Calculated properties

When gaseous Ta(CH2Ph)Cl4 (name: (benzyl)tetrachlorotantalum) is calculated with G0W0@ωB97X-D3(BJ)//ωB97X-D3(BJ) (remark: not checked against measurements), the ionization energy of occupied level 19, counted from the highest, degenerate levels grouped is 15.0 eV, the ionization energy of occupied level 20, counted from the highest, degenerate levels grouped is 16.1 eV, the ionization energy of occupied level 21, counted from the highest, degenerate levels grouped is 17.5 eV, the ionization energy of occupied level 22, counted from the highest, degenerate levels grouped is 19.5 eV, the ionization energy of occupied level 23, counted from the highest, degenerate levels grouped is 20.2 eV and the ionization energy of occupied level 24, counted from the highest, degenerate levels grouped is 22.0 eV.

When an O atom (neighbours Ga at 1.83 Å (which has 4 O), In at 2.15 Å (4 O), In at 2.15 Å (5 O); 2.47 Å from the defect) at interstitial H (charge -1; as H on metal; nearest metals In at 1.9 Å, In at 2.0 Å, In at 2.7 Å, In at 2.9 Å and In at 3.5 Å) in amorphous indium gallium zinc oxide with an atomic ratio of In:Ga:Zn = 4:1:1 is calculated with r²SCAN ΔSCF (remark: not checked against measurements; a learned potential made the glass; usually not the lowest form at this charge; without the cell's charged background, about 0.2 eV higher per unit of positive charge), the O 1s BE shift vs. mean O BE of the defect-free film is -0.09 eV.

When a Pd<sub>Al</sub> center in AlSb is calculated with DD-RSH-CAM (remark: a charge may not be stable), the lowest stable charge state is -3 e.

We ran PBE0-D3(BJ)/SMD//B3LYP-D4 on the aqueous reaction H2O2 + Al(OH)2(AsH2)(H2O) → H2O + Al(OH)2(OAsH2)(H2O) (undissociated molecules at 1 mol/L in pure water, no explicit solvent) (remark: checked against only a few measurements) and found that its Gibbs free energy change for the reaction at 25 °C is -373.9 kJ mol⁻¹.

When the K<sub>i</sub>–C<sub>O</sub> center in quartz (SiO<sub>2</sub>) (space group No. 154) (net spin 2 μB at charge +1 and 1 μB at charge 0, in a metastable form at charge 0) is calculated with HSE06, the charge-state transition level (+/0) referenced to the VBM is 4.12 eV and the charge-state transition level (+/0) under the CBM is 3.70 eV.

We ran ωB97M-V/SMD//B3LYP-D4 on OH⁻-mediated Si–O bond scission in the SiO<sub>2</sub> model cluster SiF<sub>3</sub>-OSi(OH)<sub>3</sub> in water (4 further explicit waters, etchant at 1 mol/L, associative path) (remark: this method missed its lab check) and found that its electronic energy of the fourth transition state relative to the separated reactants (Si-O breaks and 2 H transfers) is -110.0 kJ/mol and its electronic energy of the product complex relative to the isolated reactants is -167.9 kJ mol⁻¹.

We ran r²SCAN on a Si dangling bond (O_3≡Si•) near the interface of nitrided SiO<sub>2</sub> on Si-strained Si<sub>0.75</sub>Ge<sub>0.25</sub>(110) (6.1 Å into the amorphous SiO2 from interface 1, total charge 0, reaction: Si• + H2O → Si-OH + H) (remark: one path at one site in one model; the bonds that change differ from those named; only one step of a longer route, starting from an intermediate; not checked against measurements) and found that its saddle-point energy relative to the neutral dangling bond and H<sub>2</sub>O at infinite separation is 0.06 eV.

When an In atom (bonded to 6 O; 3.55 Å from the defect) at an O vacancy with one H 2.4 Å away (charge -1; as H on metal; the missing O was bonded to 1 In and 2 Zn; the metals nearest to the vacant site are Zn at 1.5 Å, Zn at 1.6 Å, In at 2.4 Å, Zn at 2.8 Å and Zn at 2.9 Å) in amorphous indium gallium zinc oxide with an atomic ratio of In:Ga:Zn = 5:1:6 is calculated with LAK on r²SCAN geometries (remark: such values missed their lab check, which had only other elements; a learned potential made the glass; it may ionize in a larger cell; metals trap two of the electrons, and in HSE06 such forms are almost never as stable as charge +1), the nuclear quadrupole interaction constant C_Q(¹¹⁵In) is -124 MHz.

We ran r²SCAN on the Vac<sub>C</sub>–O<sub>C</sub> center in 4H-SiC (on the hexagonal site of C and the quasi-cubic site of C, net spin 1 μB at charge +1 and 0 μB at charge 0) and found that its configuration-coordinate difference ΔQ between the q = +1 and q = 0 equilibrium geometries is 1.25 amu^½ Å and its largest single-atom relaxation between charge states +1 and 0 is 0.19 Å.

When the etch step (*Ge)(*GeH)2Ge(NH2) + HCl(g) → (*Ge)(*GeH)GeCl(NH2) + *GeH2 (HCl breaking the Ge-Ge chain bond) on Ge(110):H (1 H per top Ge) (1.36 nm² cell) is calculated with rev-vdW-DF2//r²SCAN+rVV10 (remark: r2SCAN+rVV10 missed its lab check on barriers; a higher saddle may lie on the way; a proton is already shared or passed in the adsorbed state), the forward barrier from the adsorbed state is 1.95 eV.

When a Zn atom (bonded to 4 O; 2.43 Å from the defect) at an O vacancy holding two H (charge +2; as one H on metal and a hydroxyl; the missing O was bonded to 1 In and 3 Zn; nearest metals In at 1.9 Å, Zn at 2.2 Å, Zn at 2.2 Å, Zn at 2.3 Å and In at 3.3 Å) in amorphous In-Zn-O with In:Zn = 1:3 is calculated with HSE06 on r²SCAN geometries (remark: such values missed their lab check; a learned potential made the glass), the ⁶⁷Zn C_Q is -19.2 MHz.

We ran r²SCAN on r²SCAN+rVV10 geometries on an O atom (bonded to C and Hf) of intact adsorbed Hf(OtBu)4 on bare Ru(0001) (coverage 0.63 per nm²) and found that its ground-state QTAIM charge of O is -1.23 e, its Bader charge of O with the core hole (hole charge included) is -0.72 e and its ΔN<sub>Bader</sub> of the adsorbate (core-hole state minus ground state, overestimates charge transfer) is 0.62.